Simulation summary

According to r2SCAN shifted to the HSE06 gap + spin-orbit coupling, RbNaAgBi (space group No. 11) has a computed optical absorption onset relative to E_g of 0.24 eV, a photon energy hν at the 10 per micron onset of direct absorption of 1.65 eV, a linear absorption coefficient (direct transitions, 589 nm) of 34 per μm and a photovoltaic efficiency limit of a 0.5 μm film from direct optical transitions of 20.6 %. According to r2SCAN+rVV10 shifted to the HSE06 gap, Cs2KSb (space group P63/mmc) has a computed optical absorption onset relative to E_g of 0.38 eV, a photon energy hν at the 10 per micron onset of direct absorption of 1.77 eV, a linear absorption coefficient (direct transitions, 589 nm) of 55 per μm and a photovoltaic efficiency limit of a 0.5 μm film from direct optical transitions of 20.1 %. According to r2SCAN+rVV10 shifted to the HSE06 gap, TlSbP2S6 (space group P21) has a computed optical absorption onset relative to E_g of 0.23 eV, a photon energy hν at the 10 per micron onset of direct absorption of 3.03 eV, a linear absorption coefficient (direct transitions, 589 nm) of 0.00 per μm and a photovoltaic efficiency limit of a 0.5 μm film from direct optical transitions of 6.3 %. According to r2SCAN shifted to the HSE06 gap, KLi3Pa2S6 (space group No. 12) has a computed optical absorption onset relative to E_g of 0.13 eV, a photon energy hν at the 10 per micron onset of direct absorption of 2.07 eV, a linear absorption coefficient (direct transitions, 589 nm) of 18 per μm and a photovoltaic efficiency limit of a 0.5 μm film from direct optical transitions of 18.1 %.